First-principles data

Crystal	Symmetry	Functional	Result
rhodium tin antimonide Rh2SnSb	#11	r2SCAN	shortest Rh–Sb bond length 2.59 Å; shortest Rh–Sn bond length 2.64 Å
Zr2VAg intermetallic	#123	r2SCAN	shortest Zr–V bond length 2.88 Å; shortest Zr–Ag bond length 3.02 Å
TaMnNi2	P4/mmm	r2SCAN	distance between nearest nickel atoms 2.58 Å; shortest Ta–Mn bond length 2.58 Å
yttrium chromium silicide YCr6Si6	#38	r2SCAN	distance between nearest silicon atoms 2.39 Å; distance between nearest chromium atoms 2.46 Å; shortest Cr–Si bond length 2.47 Å; shortest Y–Si bond length 2.84 Å
Y6Al2ON	#225	r2SCAN	shortest Y–N bond length 2.35 Å; shortest Y–O bond length 2.39 Å; shortest Y–Al bond length 3.35 Å
Ru2MoGa intermetallic	#225	r2SCAN	shortest Ru–Ga bond length 2.64 Å; shortest Ru–Mo bond length 2.64 Å
La3Pt2Zn2Si4	Immm	r2SCAN	shortest Pt–Si bond length 2.41 Å; shortest Zn–Si bond length 2.57 Å; shortest La–Pt bond length 3.19 Å; shortest La–Si bond length 3.22 Å
tantalum nickel germanide Ta4NiGe	#124	r2SCAN	distance between nearest germanium atoms 2.48 Å; distance between nearest nickel atoms 2.48 Å; shortest Ta–Ni bond length 2.59 Å
rubidium lithium zirconium selenide RbLiZrSe3	#11	r2SCAN+rVV10	shortest Li–Se bond length 2.49 Å; shortest Zr–Se bond length 2.60 Å; shortest Rb–Se bond length 3.41 Å
hafnium vanadium sulfide Hf2VS4	#12	r2SCAN	shortest V–S bond length 2.46 Å; shortest Hf–S bond length 2.52 Å
lanthanum platinum germanide La3Pt4Ge4	#71	r2SCAN	shortest Pt–Ge bond length 2.48 Å; shortest La–Ge bond length 3.25 Å; shortest La–Pt bond length 3.25 Å
Sc8FeCu2 intermetallic	#12	r2SCAN	shortest Sc–Cu bond length 2.56 Å; shortest Sc–Fe bond length 2.63 Å